MACE-MPA-0 (machine-learned potential) run on tetragonal LaRuIrGa2 (space group I-4m2) finished: cell volume per atom = 19 Å³/atom
HSE06+D3 run on trigonal FeC6Sn2N6 (space group P-3), atomically thin sheet, 2 layers (remark: doubtful: the cell isn't fully relaxed) finished: EA = 1.4 eV
DFT (PBEsol) run on triclinic Mg3Nb2O7F (space group P1), close pair finished: computed largest energy gap near the Fermi level = 3.201 eV, computed HOMO-LUMO gap = 0.230 eV
r2SCAN meta-GGA run on ScInZnSe3 (space group P21/m), (100) surface, 14.6 Å film finished: E_surf = 0.3 J/m²
DFT (PBEsol) run on tetragonal Hf4CuGa (1 0 1) (space group P4/mcc), 8.1 Å film finished: near-Fermi-level density of states (DOS, window half-width ≈ 0.2 eV) = 0.986 states/eV per atom
DFT (PBEsol) run on tetragonal Ti3IrCo2 (space group P4/mmm), neutral C_i, 24-atom cell (remark: doubtful) finished: net spin magnetisation per cell = 3.997 μB
SOGGA11 run on tetragonal Cr2Ir9Ni (space group P4/mmm), neutral Ni_Cr, 48-atom cell finished: near-Fermi-level density of states (DOS, window half-width ≈ 0.4 eV) = 1.057 states/eV per atom, spin polarization near E_F = 5.78 %, net spin magnetisation per cell = 1.855 μB, highest spin moment of any atom = 0.986 μB
rVV10 run on monoclinic Hf4Se7S (space group Pm) (remark: doubtful) finished: effective mass of electrons = 0.43 m₀
DFT-LDA run on Mn2Ag2AlS6 (space group C2/m) (remark: doubtful: it includes the strain energy of another functional's geometry) finished: enthalpy of formation = -0.6 eV atom⁻¹
r2SCAN meta-GGA run on Y3InO (space group P63/mmc), neutral H interstitial, 30-atom cell finished: near-Fermi-level density of states (DOS, window half-width ≈ 0.4 eV) = 0.721 states/eV per atom
SevenNet-l3i5 (machine-learned potential) run on monoclinic Cs2SiH2F4 (space group C2/m) (remark: without LO-TO splitting) finished: maximum zone-center phonon frequency (no LO-TO splitting) = 2453 1/cm
HSE12 run on YbIr, (110) surface slab, about 12 Å thick, with Pd for the outermost Ir finished: computed VBM–CBM gap = 0.0 eV
SevenNet-l3i5 (machine-learned potential) run on MgNi2 (space group Fd-3m), Co substituting for Ni, 1 in 16 finished: substitution energy E_sub = 0.4 eV
r2SCAN meta-GGA run on rhombohedral TlCu2BiCl6 (space group R-3), Sb_Bi, 1 in 4 finished: substitution energy E_sub = 0.7 eV
r²SCAN+rVV10 run on tetragonal Mg5Ni (1 1 0) (space group P4/mmm), 8.8 Å film finished: workfunction = 3.8 eV
r2SCAN meta-GGA run on Hg2MgBe2Se3Te2 (space group Cm) finished: ρ_calc = 6.052 g cm⁻³, ⟨d_NN⟩ = 2.413 Å, a-axis length = 14.06 Å, b-axis lattice constant = 4.120 Å, length of lattice vector c = 10.19 Å, conventional-cell β = 119.6 degrees
r2SCAN meta-GGA run on tetragonal Mg4ZrAg5 (1 1 0) (space group P4/mmm), 6.8 Å film finished: ⟨d_NN⟩ = 2.809 Å, slab thickness between the outermost nuclei = 4.788 Å, shortest interatomic distance d_min = 2.742 Å
PBEsol+SOC run on RuFe2Al3 (space group P4/mmm), (110) surface, 4.1 Å film finished: near-Fermi-level density of states (DOS, window half-width ≈ 0.2 eV) = 0.931 states/eV per atom, highest spin moment of any atom = 2.121 μB, maximum magnitude of the site-projected orbital moment = 0.072 μB
HISS run on orthorhombic LaAuS2 (space group Pmma) finished: computed minimum direct band gap = 1.541 eV, orientationally averaged effective hole mass (harmonic average) = 0.465 m₀
DFT (PBEsol) run on tetragonal IrPt2Ni9 (space group P4/mmm), Au_Ir, 1 in 4 (remark: doubtful) finished: net spin magnetisation per cell = 25.92 μB
DFT-LDA run on monoclinic InAlSeS (space group Cm) (remark: doubtful: it includes the strain energy of another functional's geometry) finished: formation energy referenced to the C2/m phases of InAlS2 and InAlSe2 = 5.946 meV/atom
r²SCAN-L run on TiIr (space group Cmcm) (remark: doubtful: it includes the strain energy of another functional's geometry) finished: enthalpy of formation = -0.9 eV atom⁻¹
DFT (PBEsol) run on rhombohedral SrIr2CuGa4 (11-20) (space group R-3m), 10.6 Å film finished: near-Fermi-level density of states (DOS, window half-width ≈ 0.2 eV) = 0.474 states/eV per atom
HSEsol+SOC run on Hf4ZrS8Te2, atomically thin sheet finished: EA = 4.9 eV
rVV10 run on cubic CaSiO3 perovskite, Ta_Ca, 1 in 8 (remark: doubtful: the moment doesn't fit the electron count, so bands are partly filled on this k-mesh) finished: net spin magnetisation per cell = 2.864 μB, highest spin moment of any atom = 1.874 μB
HSE06 hybrid DFT run on orthorhombic Ti2GeO6 (space group C222) finished: computed VBM–CBM gap = 5.4 eV
DFT (PBEsol) run on Mg6Te5Se (space group C2/m) finished: transverse elastic wave velocity in the polycrystal = 2.667 km/s, Debye temperature from elastic constants = 301.4 K
HSE06+D3 run on monoclinic HgPtCl6 (space group C2/m), atomically thin sheet, 2 layers finished: energy of cleavage = 0.2 J/m²
DFT-LDA run on rhombohedral CaTaN2 (10-10) (space group R-3m), 5.4 Å film finished: workfunction = 3.9 eV
HSE06 hybrid DFT run on WMo2Te6 (space group P-6m2), neutral Mo-on-W antisite, 36-atom cell finished: computed largest energy gap near the Fermi level = 1.259 eV, computed HOMO-LUMO gap = 1.259 eV
r2SCAN meta-GGA run on monoclinic Al3B2P4As (0 1 0) (space group Cm), 3.6 Å film finished: E_surf = 0.7 J/m²
r²SCAN+rVV10 run on GeSb2Te4 (space group R3m), B substituting for Sb (site 1 of 2), 1 in 8 finished: a-axis length = 4.178 Å, length of lattice vector c = 43.40 Å, ⟨d_NN⟩ (dopant site, 6-fold coordination) = 2.868 Å, ΔV/V (per-atom volumes) = -0.937 %